Compound, Space group, Method, Theoretical direct gap E_g^dir [eV]
Hg₂CdSeS₂, Cmc2₁, HSE06, 0.83